First-principles data

TM gives Vac$_{Se}^{0}$ in VMo$_{3}$S$_{6}$Se$_{2}$ (P-6m2, hexagonal) (relative to the pure elements, supercell of 36 atoms) (remark: doubtful: it includes the strain energy of another functional's geometry) an E$_{f}$ of 1.56 eV. DFT (PBEsol) gives the ZnAu$_{4}$Ge (010) surface (Fddd, orthorhombic) (6.7 Å thick film) a WF of 4.93 eV. r2SCAN meta-GGA predicts that a neutral Ti vacancy in BaCa2Ti2H14 (I4/mmm) (38-atom cell) has a calculated maximum gap around the Fermi energy of 1.892 eV and a calculated occupied-unoccupied gap of 1.892 eV. MACE-MPA-0 (machine-learned potential) gives the AlPdMgBa (11-20) surface (R3m, rhombohedral) (8.9 Å thick film) a specific surface energy of 0.65 J m⁻². DFT-LDA predicts that AlRuCaBaO$_{6}$ (F-43m, cubic) (remark: not the ground state; doubtful) has an atomic volume of 11.2 Å³/atom. mBEEF predicts that a neutral H interstitial in BaTiN2 (P4/nmm) (32-atom cell) (remark: doubtful) has a total spin moment m$_{s}$ of the cell of 0.145 Bohr magnetons and a maximum site-projected spin moment of 0.021 Bohr magnetons. DFT (PBEsol) predicts that CuAg$_{5}$ (Amm2, orthorhombic) (remark: without LO-TO splitting) has a top zone-centre optical mode of 189 cm^-1. r2SCAN+SOC predicts that the Al$_{5}$Pd$_{2}$Ba (010) surface (Immm, orthorhombic) (11.0 Å thick film) has a WF of 3.47 eV. HSE03+SOC gives the ZnCd$_{2}$S$_{2}$Te (11-20) surface (P3m1, trigonal) (10.4 Å thick film) a calculated E$_{g}$ (direct) of 1.591 eV. HSE12s predicts that a (110)-oriented slab of RuWTa$_{4}$ (~9 Å thick) has a density of states N(E) averaged over approximately E$_{F}$ ± 0.2 eV of 0.580 states/eV per atom. r2SCAN+rVV10 predicts that the AlCo$_{3}$Mn$_{2}$ (010) surface (Cmmm, orthorhombic) (11.9 Å thick film) has a specific surface energy of 3.07 J m⁻². MS0 predicts that a neutral Cs vacancy (next to 6 H) in Cs3H2Br (P-3m1) (24-atom cell) has a total spin moment m$_{s}$ of the cell of 1 Bohr magnetons and a maximum site-projected spin moment of 0.058 Bohr magnetons.